Calculated properties

crystal & space group & method & remark & ΔE$_{mix}$ vs. Pc HfSnS$_4$ and Pc HfSnSe$_4$ [meV per atom] \\
\hline
ordered HfSnSe$_{0.5}$S$_{3.5}$ & P1 & HSE06 & doubtful: it includes the strain energy of another functional's geometry & 12.94 \\